Computed values

| compound | symmetry | case | theory | remark | result |
|---|---|---|---|---|---|
| tetragonal Co3Hf5 | P4/mmm | - | GGA-PBEsol | - | min. optical phonon freq. at Γ (imag. as negative) 42.22 cm-1 |
| trigonal Mg2H2O3 | P-3m1 | ε_[11-20] = -1%, uniaxial | PET-OMAD-S+D3(BJ) (machine-learned potential) | - | min. optical phonon freq. at Γ (imag. as negative) 91.41 cm-1 |
| tetragonal K2RbH2F | I4/mmm | - | GGA-PBEsol | - | min. optical phonon freq. at Γ (imag. as negative) 61.51 cm-1; ⟨ε_∞⟩ 2.596; long-wavelength index of refraction (isotropic average) 1.611; optical birefringence (extraordinary minus ordinary) 0.003 |
| rhombohedral LiGeP | R3m | - | BEEF-vdW | - | min. optical phonon freq. at Γ (imag. as negative) 32.91 cm-1 |
| dolomite-type BaB2SnO6 | - | - | GGA-PBEsol | - | min. optical phonon freq. at Γ (imag. as negative) 89.58 cm-1 |
| orthorhombic NiPdGeSi | Pmc21 | - | GGA-PBEsol | - | min. optical phonon freq. at Γ (imag. as negative) 118.2 cm-1; λ_ep 0.278; 300 K electron mean free path 10.78 nm |
| tetragonal In3CuAs2S2 | P-4m2 | - | GGA-PBEsol | - | min. optical phonon freq. at Γ (imag. as negative) 40.68 cm-1 |
| Bi2GeO5 | Cmc21 | +1.5% biaxial strain in the (100) plane, other dimensions held | GGA-PBEsol | - | min. optical phonon freq. at Γ (imag. as negative) 57.60 cm-1; ⟨ε_∞⟩ 5.354; long-wavelength index of refraction (isotropic average) 2.314 |
| tetragonal Au2Ti | I4/mmm | biaxial ε_∥ = -2.4%, (100) plane | r²SCAN | - | min. optical phonon freq. at Γ (imag. as negative) 112.1 cm-1 |
| rhombohedral Al3PdSc2 | R-3m | - | GGA-PBEsol | - | min. optical phonon freq. at Γ (imag. as negative) 122.1 cm-1 |
| trigonal Co2ZrP2 | P-3m1 | ε_[11-20] = +1%, uniaxial | HSE | - | min. optical phonon freq. at Γ (imag. as negative) 179.1 cm-1 |
| cubic IrTa3 | Pm-3n | - | BEEF-vdW | - | min. optical phonon freq. at Γ (imag. as negative) 91.78 cm-1 |
| rhombohedral ZnPt2Ba2 | R-3m | - | GGA-PBEsol | - | min. optical phonon freq. at Γ (imag. as negative) 48.52 cm-1 |
| ZrTiGe2Si2 | C2 | - | GGA-PBEsol | - | min. optical phonon freq. at Γ (imag. as negative) 116.2 cm-1; λ_ep 0.330; 300 K electron mean free path 10.33 nm |
| tetragonal AlNi6Zr | P4/mmm | external pressure of 8 GPa | HSE | - | min. optical phonon freq. at Γ (imag. as negative) 150.1 cm-1 |
| cubic Ni4N | - | - | r²SCAN | doubtful | min. optical phonon freq. at Γ (imag. as negative) 149.0 cm-1 |